Calculations on the etch step (*O)SiF3 + HCl(g) → *OH + SiClF3(g) (HCl breaking the last Si-O back bond; once the site has reacted with 2 HF) on amorphous SiO2 with 1.4 free OH per nm² (at the Si that starts bonded to F at 1.56, F at 1.57, F at 1.58 and O at 1.59 Å, whose 1.59 Å bond breaks, 1.45 nm² cell) with RPBE//r2SCAN+rVV10 (remark: not checked against measurements; one patch of a glass that a learned potential made; one site of one small amorphous model; the surface is metastable, as it has a lower form) yield an adsorption energy before reaction (negative if bound) of 0.11 eV, a reaction energy (from the separated reactants to the separated products) of 0.13 eV, a reaction energy (from the separated reactants to the adsorbed products, before desorption) of 0.42 eV and a desorption energy of the gaseous product of -0.29 eV.